Calculated properties

According to rev-vdW-DF2, the reaction Ir(acac)3(g) + 9 HCOOH(g) → Ir(s) + 24 CO(g) + 39/2 H2(g) (acac: acetylacetonate) (remark: this method missed its lab check, putting depositions too far uphill) has a reaction energy without zero-point or thermal corrections of 31.05 eV, a reaction free energy at 200 °C with each gas at 1 bar of 3.25 eV, a reaction free energy at 300 °C with each gas at 1 bar of -1.44 eV and a reaction free energy at 400 °C with each gas at 1 bar of -6.15 eV.
According to r²SCAN+rVV10//rev-vdW-DF2, the reaction Mo(CH2CHCH2)4(g) + 2 chd(g) → Mo(s) + 2 C6H6(g) + 4 CH3CHCH2(g) (chd: 1,3-cyclohexadiene) (remark: this method missed its lab check, putting depositions too far uphill) has a reaction energy without zero-point or thermal corrections of -2.43 eV, a reaction free energy at 200 °C with each gas at 1 bar of -5.36 eV, a reaction free energy at 300 °C with each gas at 1 bar of -5.93 eV and a reaction free energy at 400 °C with each gas at 1 bar of -6.50 eV.
At the optB88-vdW//rev-vdW-DF2 level, the reaction Rh(EtCp)(chd)(g) + 13 NH3(g) → Rh(s) + 13 HCN(g) + 43/2 H2(g) (chd: 1,3-cyclohexadiene) (remark: this method missed its lab check, putting depositions too far uphill) shows a reaction energy without zero-point or thermal corrections of 26.54 eV, a reaction free energy at 200 °C with each gas at 1 bar of 8.33 eV, a reaction free energy at 300 °C with each gas at 1 bar of 5.57 eV and a reaction free energy at 400 °C with each gas at 1 bar of 2.76 eV.
According to optB88-vdW//rev-vdW-DF2, the reaction Ru(C2H5)Cp(CO)2(g) + 7/2 N2H4(g) → Ru(s) + 7 HCN(g) + 2 CO(g) + 17/2 H2(g) (remark: this method missed its lab check, putting depositions too far uphill) has a reaction energy without zero-point or thermal corrections of 9.40 eV, a reaction free energy at 200 °C with each gas at 1 bar of -1.67 eV, a reaction free energy at 300 °C with each gas at 1 bar of -3.47 eV and a reaction free energy at 400 °C with each gas at 1 bar of -5.30 eV.
According to r²SCAN+rVV10//rev-vdW-DF2, the reaction MoF6(g) + 7 SiH2Cl2(g) → MoSi2(s) + 7/2 SiCl4(g) + 3/2 SiF4(g) + 7 H2(g) (remark: this method missed its lab check, putting depositions too far uphill) has a reaction energy without zero-point or thermal corrections of -8.59 eV, a reaction free energy at 200 °C with each gas at 1 bar of -10.13 eV, a reaction free energy at 300 °C with each gas at 1 bar of -10.39 eV and a reaction free energy at 400 °C with each gas at 1 bar of -10.67 eV.
At the r²SCAN+rVV10//rev-vdW-DF2 level, the overall reaction TaF₅(g) + (13/4) SiH₄(g) = TaSi₂(s) + (5/4) SiF₄(g) + (13/2) H₂(g) (remark: this method missed its lab check, putting depositions too far uphill) shows a reaction energy without zero-point or thermal corrections of -3.11 eV, a reaction free energy at 200 °C with each gas at 1 bar of -4.76 eV, a reaction free energy at 300 °C with each gas at 1 bar of -5.07 eV and a reaction free energy at 400 °C with each gas at 1 bar of -5.39 eV.